formula & case & functional & remark & result \\
\hline
thermally activated (plasma-free) ALD of Mo$_5$Si$_3$ on Mo$_5$Si$_3$(110) with Si termination, exposures in the order MoCl$_4$, Si$_2$Cl$_6$, H$_2$ & doses: 10 Pa for 2 s then 100 Pa for 10 s then 100 Pa for 10 s, with 5 s purges & a mean-field microkinetic model on rev-vdW-DF2 (worse than guessing on published processes) & this model missed its lab check; depends on steps whose barriers are unknown; some by-products' volatility is assumed; no growth of Mo5Si3, with solid MoCl2 favoured; that may be false, as this functional puts deposition too far uphill & net growth per cycle (GPC) of Mo at 100 °C 0.00 atoms/nm²; net growth per cycle (GPC) of Si at 100 °C 0.00 atoms/nm² \\
thermal atomic layer deposition of molybdenum on Mo(321) from Mo(ethylbenzene)2 with HCOOH as the co-reactant & doses: 10 Pa for 2 s then 100 Pa for 10 s, with 5 s purges, PhEt: ethylbenzene & a mean-field microkinetic model on optB88-vdW//rev-vdW-DF2 (worse than guessing on published processes) & this model missed its lab check; every site acts as a step edge in the model; the precursor already loosens a ligand as it lands; the model has no sink for the precursor's carbon, so any that stays limits growth; saturation is unsure, as dense layers rebuild the surface; unlimited, CVD-like growth from an endless supply of gas, with solid MoC favoured; the precursor alone deposits more if its residues can form a compound & net growth per cycle (GPC) of Mo at 400 °C 55 atoms/nm² \\
thermal MoCl$_5$–Si$_3$H$_8$ ALD cycle for MoSi$_2$ on the Mo/Si-terminated (110) face of tetragonal MoSi$_2$ & doses: 10 Pa for 2 s then 100 Pa for 10 s, with 5 s purges & a mean-field microkinetic model on r2SCAN+rVV10//rev-vdW-DF2 (worse than guessing on published processes) & this model missed its lab check; some by-products' volatility is assumed; no growth of MoSi2; that may be false, as this functional puts deposition too far uphill; the amount may depend on the film's assumed reach & net growth per cycle (GPC) of Mo at 100 °C 0.00 atoms/nm²; net growth per cycle (GPC) of Si at 100 °C 0.00 atoms/nm²; net growth per cycle (GPC) of Mo at 200 °C 0.00 atoms/nm²; net growth per cycle (GPC) of Si at 200 °C 0.00 atoms/nm²; net growth per cycle (GPC) of Mo at 300 °C 0.00 atoms/nm²; net growth per cycle (GPC) of Si at 300 °C 0.00 atoms/nm² \\